First-principles data

In2CoNiSb2 (R3m), +0.5% biaxial strain in the (10-10) plane
functional: r²SCAN+rVV10
density of states within about 0.2 eV of the Fermi level: 0.293 states/eV per atom
energy relative to the unstrained cell: 0.504 meV/atom
mean in-plane stress, positive in tension: 0.818 GPa

monoclinic In8SnPb (C2/m, No. 12), -2.4% biaxial strain parallel to (010)
functional: MGGAC
density of states within about 0.2 eV of the Fermi level: 0.447 states/eV per atom

monoclinic MoAl (Cm, No. 8)
functional: r²SCAN+rVV10
density of states within about 0.2 eV of the Fermi level: 0.650 states/eV per atom

tetragonal ScTi2Ga4 (I4/mmm, No. 139)
functional: LDA (VWN)
remark: doubtful: the average over energy may be far from the value at the Fermi level itself, and can even change the other way
density of states within about 0.2 eV of the Fermi level: 0.808 states/eV per atom

trigonal Ge2Si3C3 (P3m1, No. 156)
functional: GFN1-xTB (tight binding)
density of states within about 0.2 eV of the Fermi level: 0.232 states/eV per atom

tetragonal Y2Ga (I4/mcm, No. 140)
functional: TM
density of states within about 0.2 eV of the Fermi level: 1.438 states/eV per atom

orthorhombic ZrV2C2 (Immm, No. 71)
functional: r2SCAN
density of states within about 0.2 eV of the Fermi level: 0.365 states/eV per atom

YVN2 (R-3m)
functional: optB88-vdW
density of states within about 0.2 eV of the Fermi level: 0.534 states/eV per atom
mean Fermi velocity: 2.719 10⁵ m/s

tetragonal YFe2P2 (I4/mmm, No. 139), at the lattice parameters of YRu2P2
functional: r2SCAN
density of states within about 0.2 eV of the Fermi level: 0.449 states/eV per atom

hexagonal YbHgSn (P63mc, No. 186), -2% biaxial strain parallel to (0001)
functional: PBEsol
remark: doubtful
density of states within about 0.2 eV of the Fermi level: 0.663 states/eV per atom

orthorhombic MgScCu (Cmcm, No. 63)
functional: HISS
density of states within about 0.2 eV of the Fermi level: 0.452 states/eV per atom

orthorhombic nickel monogermanide, under biaxial strain of +1.6% in the (010) plane, other dimensions fixed
functional: r2SCAN
density of states within about 0.2 eV of the Fermi level: 0.324 states/eV per atom
energy relative to the unstrained cell: 6.396 meV/atom
mean in-plane stress, positive in tension: 4.615 GPa